Relaxed structures from a DFT study of Au on Ge's site in Ge4SeS3 (P-1)

They can include metastable forms and reference structures, such as a clean host or a free molecule. Learned potentials proposed many of the starting structures, and made any amorphous part.

A periodic cell (AuGe31S24Se8, charge -2, net moment 1 μB), relaxed in DD-RSH-CAM:
64
Lattice="2.3529 -11.3034 -0.0003 -11.5463 -0.0593 -0.0006 -3.515 2.8268 -10.6645" pbc="T T T"
Au -12.82 -7.277 -10.291
Ge -6.837 -7.493 -9.381
Ge -10.371 -4.604 -9.376
Ge -13.75 -1.828 -9.382
Ge -8.026 -1.799 -9.409
Ge -5.725 1.078 -9.374
Ge -4.471 -4.663 -9.348
Ge -11.481 1.007 -9.348
S -9.218 -7.889 -9.055
S -3.574 -7.903 -9.136
S -6.87 -5.059 -9.053
S -12.691 -4.876 -9.135
S -10.384 -2.193 -9.059
S -4.584 -2.237 -9.06
S -8.103 0.596 -9.071
S -13.85 0.601 -9.043
Se -0.615 -7.751 -6.952
S -3.919 -5.089 -7.031
S -9.778 -5.032 -7.036
S -10.934 0.616 -6.98
S -5.178 0.627 -7.029
Se -6.343 -7.832 -6.88
Se -7.504 -2.181 -6.917
Se -1.751 -2.105 -6.881
Ge -3.765 -7.51 -6.815
Ge -1.534 -4.683 -6.808
Ge -9.709 -7.442 -6.669
Ge -7.415 -4.718 -6.709
Ge -10.794 -1.776 -6.689
Ge -4.987 -1.758 -6.711
Ge -8.558 0.957 -6.706
Ge -2.816 1.093 -6.654
Ge -1.881 -6.789 -4.139
Ge -9.922 -9.526 -4.011
Ge -4.214 -9.505 -3.936
Ge -7.702 -6.836 -3.884
Ge -5.289 -3.891 -3.915
Ge -11.135 -3.834 -3.932
Ge -8.887 -1.112 -3.931
Ge -3.059 -1.086 -3.91
S -1.818 -9.183 -3.764
Se -10.934 -6.376 -3.833
Se -5.176 -6.427 -3.696
S -8.738 -3.507 -3.662
Se -6.371 -0.748 -3.748
S -2.927 -3.493 -3.609
Se -12.126 -0.702 -3.522
S -7.626 -9.191 -3.392
S 0.897 -8.96 -1.763
S -2.257 -6.365 -1.674
S -4.489 -9.218 -1.576
S -8.161 -6.292 -1.572
S 0.023 -3.617 -1.572
S -5.815 -3.52 -1.58
S -3.548 -0.61 -1.587
S -9.162 -0.784 -1.529
Ge -1.434 -9.454 -1.386
Ge 0.948 -6.556 -1.331
Ge -2.329 -3.972 -1.276
Ge -8.22 -3.893 -1.305
Ge -4.592 -6.848 -1.223
Ge -5.886 -1.09 -1.249
Ge -7.088 -9.76 -0.981
Ge -11.498 -1.04 -0.98

A periodic cell (AuGe31S24Se8, charge -3), relaxed in DD-RSH-CAM with forces of up to 0.10 eV/Å left:
64
Lattice="2.3529 -11.3034 -0.0003 -11.5463 -0.0593 -0.0006 -3.515 2.8268 -10.6645" pbc="T T T"
Au -12.719 -7.364 -10.029
Ge -6.851 -7.464 -9.435
Ge -4.476 -4.668 -9.363
Ge -8.073 -1.775 -9.427
Ge -2.211 -1.796 -9.406
Ge -11.519 1.027 -9.428
Ge -5.787 1.097 -9.376
Ge -10.414 -4.551 -9.33
S -3.634 -7.876 -9.13
S -9.258 -7.844 -9.102
S -6.885 -5.046 -9.072
S -12.74 -4.827 -9.082
S -4.586 -2.244 -9.071
S -13.885 0.602 -9.082
S -10.426 -2.151 -9.018
S -8.15 0.612 -9.048
Se -0.647 -7.732 -6.952
S -3.966 -5.071 -7.026
S -9.793 -5.004 -6.999
S -5.193 0.63 -7.031
S -11 0.673 -7.024
Se -6.406 -7.802 -6.916
Se -7.52 -2.167 -6.94
Se -1.786 -2.063 -6.875
Ge -3.835 -7.497 -6.811
Ge -1.586 -4.639 -6.77
Ge -7.422 -4.699 -6.711
Ge -5.009 -1.757 -6.714
Ge -8.638 0.991 -6.676
Ge -2.83 1.099 -6.661
Ge -9.747 -7.416 -6.632
Ge -10.847 -1.699 -6.637
Ge -1.797 -6.864 -4.228
Ge -9.887 -9.542 -4.052
Ge -4.099 -9.513 -3.982
Ge -7.685 -6.878 -3.93
Se -10.882 -6.396 -3.89
Ge -5.275 -3.911 -3.915
Ge -11.151 -3.843 -3.933
Ge -3.016 -1.091 -3.902
S -1.68 -9.252 -3.826
Ge -8.95 -1.027 -3.817
Se -6.392 -0.755 -3.771
Se -5.16 -6.443 -3.723
S -8.765 -3.44 -3.667
S -2.916 -3.511 -3.623
S -7.612 -9.185 -3.464
Se -12.099 -0.716 -3.549
S 0.99 -9.001 -1.796
S -4.313 -9.253 -1.662
S -2.216 -6.41 -1.73
S -8.153 -6.281 -1.609
S 0.051 -3.753 -1.613
S -5.834 -3.511 -1.592
S -3.537 -0.628 -1.581
Ge -1.356 -9.44 -1.435
Ge 0.962 -6.608 -1.374
S -9.17 -0.79 -1.401
Ge -4.525 -6.934 -1.277
Ge -2.274 -4.04 -1.307
Ge -8.241 -3.896 -1.335
Ge -5.882 -1.068 -1.288
Ge -11.475 -1.028 -0.761
Ge -7.044 -9.817 -0.65

A periodic cell (AuGe31S24Se8, net moment 1 μB), relaxed in DD-RSH-CAM:
64
Lattice="2.3529 -11.3034 -0.0003 -11.5463 -0.0593 -0.0006 -3.515 2.8268 -10.6645" pbc="T T T"
Ge -6.894 -7.436 -9.435
Au -1.756 -6.845 -9.354
Ge -4.524 -4.62 -9.384
Ge -7.988 -1.816 -9.379
Ge -2.26 -1.73 -9.427
Ge -11.505 1.021 -9.39
Ge -10.202 -4.623 -9.339
Ge -5.709 0.93 -9.347
S -3.743 -8.067 -9.096
S -9.262 -7.874 -9.078
S -6.906 -5.016 -9.065
S -12.542 -4.699 -9.093
S -10.325 -2.224 -9.061
S -4.624 -2.21 -9.068
S -13.887 0.639 -9.094
S -8.089 0.561 -9.053
S -3.949 -5.057 -7.06
Se -0.631 -7.747 -7.045
S -9.714 -5.053 -6.98
S -10.95 0.61 -7.034
S -5.146 0.591 -6.991
Se -6.441 -7.828 -6.928
Se -7.491 -2.194 -6.894
Se -1.782 -2.033 -6.921
Ge -2.808 1.07 -6.751
Ge -3.907 -7.481 -6.734
Ge -9.704 -7.45 -6.746
Ge -7.341 -4.725 -6.681
Ge -1.581 -4.572 -6.725
Ge -10.798 -1.771 -6.705
Ge -4.971 -1.805 -6.689
Ge -8.596 0.954 -6.692
Ge -4.149 -9.519 -3.961
Ge -7.682 -6.803 -3.972
Ge -1.923 -6.745 -3.959
Ge -11.077 -3.901 -3.967
Ge -5.311 -3.871 -3.983
Ge -8.852 -1.151 -3.969
Ge -3.074 -1.098 -3.991
Ge -9.894 -9.549 -3.95
Se -10.948 -6.434 -3.73
Se -5.168 -6.402 -3.746
S -8.709 -3.549 -3.654
S -2.941 -3.499 -3.679
Se -12.106 -0.767 -3.733
Se -6.342 -0.744 -3.736
S -7.529 -9.198 -3.631
S -1.782 -9.142 -3.649
S -4.62 -9.203 -1.588
S 1.148 -9.149 -1.572
S -8.059 -6.351 -1.612
S -2.297 -6.317 -1.592
S -5.774 -3.554 -1.611
S -0.023 -3.517 -1.592
S -9.229 -0.723 -1.603
S -3.472 -0.676 -1.632
Ge -7.004 -9.607 -1.272
Ge -1.248 -9.57 -1.3
Ge -8.162 -3.939 -1.305
Ge -2.418 -3.896 -1.312
Ge -5.831 -1.141 -1.256
Ge -10.427 -6.774 -1.247
Ge -4.666 -6.777 -1.244
Ge -11.609 -1.17 -1.24
